Simulation summary

Q: What does r²SCAN give for a (11-20) slab of SrMgSe2 (R-3m, rhombohedral) (d_slab = 10.3 Å)?
A: The surface energy σ is 0.71 J m-2.

Q: What does GGA-PBEsol give for a (010) slab of BiSO3F (P21/m, monoclinic) (d_slab = 14.2 Å)?
A: The surface energy σ is 0.25 J m-2.

Q: What does GGA-PBEsol give for a (100) slab of La2ScTe2S2 (I4/mmm, tetragonal) (d_slab = 9.5 Å)?
A: The surface energy σ is 0.52 J m-2.

Task: estimate the r²SCAN result for the (100) surface of Pb3Sn2Se2Te3 (C2/m) (12.8 Å film).
Answer: surface energy σ 0.34 J m-2

Task: estimate the GGA-PBEsol result for the (100) surface of Ga4Al2AsSb5 (C2) (19.2 Å film).
Answer: surface energy σ 0.61 J m-2

Q: What does r²SCAN+SOC give for a (001) slab of Cs2PaF7 (C2/c, monoclinic) (d_slab = 13.9 Å) (remark: doubtful: it includes the strain energy of another functional's geometry)?
A: The surface energy σ is 0.20 J m-2.

Task: estimate the r²SCAN result for the (110) surface of GdNbO4 (C2/c) (14.4 Å film).
Answer: surface energy σ 1.20 J m-2

Task: estimate the GGA-PBEsol result for a (11-20) slab of SrCaNiZn (R3m, rhombohedral) (d_slab = 4.2 Å).
Answer: surface energy σ 0.69 J m-2